Simulation summary

Ag₂IF (space group Cmce, #64); r2SCAN+rVV10; Ag 4d orbital occupancy per atom 9.9; Ag 4d-band center vs. VBM (occupied states) -2.77 eV; I 5p orbital occupancy per atom 5.3; I 5p-band center vs. VBM (occupied states) -2.70 eV; F 2p orbital occupancy per atom 5.7; F 2p-band center vs. VBM (occupied states) -3.78 eV
CdBrCl (space group R3m, #160); r2SCAN+rVV10; Cd 4d orbital occupancy per atom 10; Cd 4d-band center vs. VBM (occupied states) -6.88 eV; Br 4p orbital occupancy per atom 5.6; Br 4p-band center vs. VBM (occupied states) -1.27 eV; Cl 3p orbital occupancy per atom 5.7; Cl 3p-band center vs. VBM (occupied states) -1.92 eV
Co₁₂Nd₂P₇ (space group P-6, #174); r²SCAN; Nd 5d orbital occupancy per atom 2.7; band center ε_5d − E_F of occupied Nd states -3.45 eV; Co 3d orbital occupancy per atom 7.9; band center ε_3d − E_F of occupied Co states -2.28 eV; P 3p orbital occupancy per atom 3.7; band center ε_3p − E_F of occupied P states -5.27 eV
CuMoP₂ (space group P6₃/mmc, #194); r²SCAN; Mo 4d orbital occupancy per atom 5.4; band center ε_4d − E_F of occupied Mo states -3.48 eV; Cu 3d orbital occupancy per atom 9.6; band center ε_3d − E_F of occupied Cu states -3.95 eV; P 3p orbital occupancy per atom 3.6; band center ε_3p − E_F of occupied P states -4.46 eV
Cu₂P (space group Fm-3m, #225); r²SCAN; Cu 3d orbital occupancy per atom 9.7; band center ε_3d − E_F of occupied Cu states -3.37 eV; P 3p orbital occupancy per atom 4.3; band center ε_3p − E_F of occupied P states -4.50 eV
Ga₄Sr (space group I4/mmm, #139); r²SCAN; Ga 4s orbital occupancy per atom 1.1; band center ε_4s − E_F of occupied Ga states -6.66 eV; Ga 4p orbital occupancy per atom 2.3; band center ε_4p − E_F of occupied Ga states -3.47 eV
SnPuNa₂Te₄ (space group P2/m, #10); r2SCAN+rVV10; Pu 6d orbital occupancy per atom 2.2; Pu 5f orbital occupancy per atom 5.3; band center ε_5f − E_F of occupied Pu states -0.86 eV; Sn 5s orbital occupancy per atom 1.7; band center ε_5s − E_F of occupied Sn states -6.22 eV; Sn 5p orbital occupancy per atom 2.0
Rh₂Te₂IBr (space group Cm, #8); r2SCAN+rVV10; Rh 4d orbital occupancy per atom 8.3; Rh 4d-band center vs. VBM (occupied states) -2.40 eV; Te 5s orbital occupancy per atom 1.8; Te 5s-band center vs. VBM (occupied states) -11.50 eV; Te 5p orbital occupancy per atom 3.9; Te 5p-band center vs. VBM (occupied states) -3.26 eV
CoSm₂BaO₅ (space group Immm, #71); r2SCAN+U; Ba 5p orbital occupancy per atom 5.9; Ba 5p-band center vs. VBM (occupied states) -12.33 eV; Sm 5d orbital occupancy per atom 1.3; Sm 5d-band center vs. VBM (occupied states) -3.22 eV; Co 3d orbital occupancy per atom 7.2; Co 3d-band center vs. VBM (occupied states) -2.87 eV
Rh₃CoHf₄ (space group I4/mmm, #139); r²SCAN; Hf 5d orbital occupancy per atom 2.9; band center ε_5d − E_F of occupied Hf states -3.07 eV; Co 3d orbital occupancy per atom 7.7; band center ε_3d − E_F of occupied Co states -2.57 eV; Rh 4d orbital occupancy per atom 8.3; band center ε_4d − E_F of occupied Rh states -3.48 eV
IrMg₂ (space group I4/mcm, #140); r²SCAN; Ir 5d orbital occupancy per atom 8.8; band center ε_5d − E_F of occupied Ir states -2.14 eV
ZnSbO2Br (space group P21/m); r2SCAN+rVV10; Zn 3d orbital occupancy per atom 10; Zn 3d-band center vs. VBM (occupied states) -5.75 eV; Sb 5s orbital occupancy per atom 1.6; Sb 5s-band center vs. VBM (occupied states) -6.66 eV; Sb 5p orbital occupancy per atom 1.5; Sb 5p-band center vs. VBM (occupied states) -4.20 eV
Sn₅Rb₆I₆F₁₀ (space group C2/m, #12); r2SCAN+rVV10; I 5p orbital occupancy per atom 5.4; I 5p-band center vs. VBM (occupied states) -1.90 eV; F 2p orbital occupancy per atom 5.7; F 2p-band center vs. VBM (occupied states) -4.74 eV
SnCoCeH₂ (space group P6₃/mmc, #194); r²SCAN; Sn 5s orbital occupancy per atom 1.4; band center ε_5s − E_F of occupied Sn states -7.43 eV; Sn 5p orbital occupancy per atom 2.7; band center ε_5p − E_F of occupied Sn states -2.30 eV; H 1s orbital occupancy per atom 1.1; band center ε_1s − E_F of occupied H states -5.15 eV
Ag₆Y₅Ca (space group Cmmm, #65); r²SCAN; Y 4d orbital occupancy per atom 2.2; band center ε_4d − E_F of occupied Y states -1.84 eV; Ag 4d orbital occupancy per atom 9.8; band center ε_4d − E_F of occupied Ag states -5.18 eV
NiCo₃La₂P₄ (space group P-4m2, #115); r²SCAN; La 5d orbital occupancy per atom 2.4; La 4f orbital occupancy per atom 0.2; band center ε_4f − E_F of occupied La states -2.02 eV; Co 3d orbital occupancy per atom 7.9; band center ε_3d − E_F of occupied Co states -1.90 eV; Ni 3d orbital occupancy per atom 8.8
AlCuSc₂ (space group Fm-3m, #225); r²SCAN; Sc 3d orbital occupancy per atom 1.9; band center ε_3d − E_F of occupied Sc states -1.78 eV; Cu 3d orbital occupancy per atom 9.7; band center ε_3d − E_F of occupied Cu states -3.09 eV; Al 3p orbital occupancy per atom 2.9; band center ε_3p − E_F of occupied Al states -2.07 eV
KPuMo2O8 (space group P-3m1); r2SCAN+U; K 3p orbital occupancy per atom 6.0; K 3p-band center vs. VBM (occupied states) -13.67 eV; Pu 6d orbital occupancy per atom 1.1; Pu 6d-band center vs. VBM (occupied states) -5.32 eV; Pu 5f orbital occupancy per atom 5.2; Pu 5f-band center vs. VBM (occupied states) -0.81 eV
SnPd (space group Pnma, #62); r²SCAN; Pd 4d orbital occupancy per atom 9.3; band center ε_4d − E_F of occupied Pd states -3.67 eV; Sn 5s orbital occupancy per atom 1.5; band center ε_5s − E_F of occupied Sn states -7.61 eV; Sn 5p orbital occupancy per atom 2.5; band center ε_5p − E_F of occupied Sn states -3.50 eV
Sc3ZrSn2C2 (space group P3m1); r²SCAN; C 2p orbital occupancy per atom 3.5; band center ε_2p − E_F of occupied C states -2.47 eV
Np6PuO12 (space group P-1); r2SCAN+U; Np 6d orbital occupancy per atom 1.3; band center ε_6d − E_F of occupied Np states -5.12 eV; Np 5f orbital occupancy per atom 3.9; band center ε_5f − E_F of occupied Np states -1.33 eV; Pu 6d orbital occupancy per atom 1.2; band center ε_6d − E_F of occupied Pu states -4.97 eV
GaRh₂CaGe (space group I4mm, #107); r²SCAN; Rh 4d orbital occupancy per atom 8.5; band center ε_4d − E_F of occupied Rh states -2.61 eV; Ga 4s orbital occupancy per atom 1.3; band center ε_4s − E_F of occupied Ga states -6.64 eV; Ga 4p orbital occupancy per atom 2.3; band center ε_4p − E_F of occupied Ga states -2.91 eV
P3TeO9 (space group Cc); r²SCAN; P 3p orbital occupancy per atom 1.0; P 3p-band center vs. VBM (occupied states) -7.31 eV; Te 5s orbital occupancy per atom 1.8; Te 5s-band center vs. VBM (occupied states) -10.00 eV; Te 5p orbital occupancy per atom 2.1; Te 5p-band center vs. VBM (occupied states) -4.66 eV
CsBrF₆ (cesium hexafluorobromate(V)) (space group R-3, #148); r²SCAN; Cs 5p orbital occupancy per atom 6.0; Cs 5p-band center vs. VBM (occupied states) -4.70 eV; Br 4p orbital occupancy per atom 2.2; Br 4p-band center vs. VBM (occupied states) -7.05 eV; F 2p orbital occupancy per atom 5.4; F 2p-band center vs. VBM (occupied states) -2.60 eV
spinel trisilicon tetranitride; r²SCAN; Si 3p orbital occupancy per atom 1.1; Si 3p-band center vs. VBM (occupied states) -4.70 eV; N 2p orbital occupancy per atom 4.5; N 2p-band center vs. VBM (occupied states) -3.55 eV
ZnAuPtY (space group R3m, #160); r²SCAN; Y 4d orbital occupancy per atom 2.2; band center ε_4d − E_F of occupied Y states -2.97 eV; Pt 5d orbital occupancy per atom 9.2; band center ε_5d − E_F of occupied Pt states -3.31 eV; Au 5d orbital occupancy per atom 9.7; band center ε_5d − E_F of occupied Au states -5.11 eV
GaZnTi₄C₂ (space group P-6m2, #187); r²SCAN; Ti 3d orbital occupancy per atom 2.8; band center ε_3d − E_F of occupied Ti states -2.15 eV; Zn 3d orbital occupancy per atom 10; band center ε_3d − E_F of occupied Zn states -6.80 eV; Ga 4s orbital occupancy per atom 1.2; band center ε_4s − E_F of occupied Ga states -5.81 eV
Zn₅AgIr₂Mg₂ (space group P4/mbm, #127); r²SCAN; Ir 5d orbital occupancy per atom 8.7; band center ε_5d − E_F of occupied Ir states -2.56 eV; Ag 4d orbital occupancy per atom 9.9; band center ε_4d − E_F of occupied Ag states -5.17 eV; Zn 3d orbital occupancy per atom 10; band center ε_3d − E_F of occupied Zn states -7.56 eV
CaNb₂O₆ (calcium metaniobate) (space group Pbcn, #60); r²SCAN; Nb 4d orbital occupancy per atom 2.5; Nb 4d-band center vs. VBM (occupied states) -3.15 eV; O 2p orbital occupancy per atom 4.9; O 2p-band center vs. VBM (occupied states) -1.83 eV
La5Fe2B6 (space group R-3m); r²SCAN; B 2p orbital occupancy per atom 2.4; band center ε_2p − E_F of occupied B states -4.33 eV
U₂La₃O₁₀ (space group P1, #1); r2SCAN+U; U 5f orbital occupancy per atom 2.4; U 5f-band center vs. VBM (occupied states) -2.36 eV; O 2p orbital occupancy per atom 4.6; O 2p-band center vs. VBM (occupied states) -2.99 eV
Zr₂Sc (space group C2/m, #12); r²SCAN; Sc 3d orbital occupancy per atom 1.8; band center ε_3d − E_F of occupied Sc states -0.93 eV; Zr 4d orbital occupancy per atom 3.1; band center ε_4d − E_F of occupied Zr states -1.27 eV